First-principles data

Q: What does HSE give for a vacancy–P defect pair (v_{C}–P_{Si}) in 4H-SiC (ground-state structure at each charge state q) (remark: its two charges lie on unlike sites or axes; a charge isn't stable at this strain; not checked against measurements)?
A: The transition level above the valence band top at +2% biaxial strain in the (001) plane (+1/0) is 2.007 eV.

Task: estimate the HSE result for a Si–N defect pair (Si_{Hf}–N_{O}) in HfO2 (#29) (ground-state structure at each charge state q) (remark: its two charges lie on unlike sites or axes; a charge isn't stable at this strain; not checked against measurements).
Answer: transition level above the valence band top at +2% biaxial strain in the (001) plane (+1/-1) 2.215 eV

Task: estimate the HSE result for antisite Al on the N sublattice in AlN (ground-state structure at each charge state q) (remark: it may have changed its form; not checked against measurements).
Answer: transition level above the valence band top at +2% biaxial strain in the (001) plane (+1/0) 3.294 eV

Task: estimate the HSE result for Hg on the Si site in β-Si3N4 (#176) (ground-state structure at each charge state q) (remark: the supercell may bias an open shell's anisotropy; it may have changed its form; not checked against measurements).
Answer: transition level above the valence band top at +2% biaxial strain in the (001) plane (0/-1) 0.837 eV